DFT results

r²SCAN predicts that Li substituting for In in corundum-type In2O3 in R-3c (1 in 12) (remark: doubtful) has a substitution energy of 4.40 eV.
SevenNet-0 (machine-learned potential) gives the (100) face of monoclinic Bi1 Ir1 Sb1 in P21/c, monoclinic (12.2 Å slab) a surface energy of 0.46 J/m².
HSE03 gives the (111) face of cubic In1 Ti3 in Pm-3m, cubic (11.9 Å slab) a density of states within about 0.2 eV of the Fermi level of 1.101 states/eV per atom.
rVV10 gives a 2D form of monoclinic Cl1 Cu1 Se2 in P21/c, monoclinic (1-layer) an ionization potential of 5.65 eV.
r2SCAN+rVV10 predicts that monoclinic Cu3 Ni4 Pd1 in P2/c, monoclinic has a density of states within about 0.4 eV of the Fermi level of 0.874 states/eV per atom and a largest spin moment on one atom of 0.721 μB.
LDA predicts that ScSnTe in P4/nmm has an elastic constant C33 of 125.9 GPa, an elastic constant C44 of 29.99 GPa, a Poisson's ratio (Hill average) of 0.255, a longitudinal speed of sound in a polycrystal of 4.351 km/s, a transverse speed of sound in a polycrystal of 2.494 km/s and an elastic Debye temperature of 288.1 K.
HSE06 predicts that orthorhombic tantalum dioxyfluoride (TaO2F) in Imma, orthorhombic has a volume of 15.1 Å³ per atom.
r²SCAN gives the (10-10) face of trigonal Cr1 N1 Ta1 in P31m, trigonal (17.5 Å slab) (remark: doubtful: a missing or small moment may come from starting with too little spin, or none) a work function of 4.10 eV.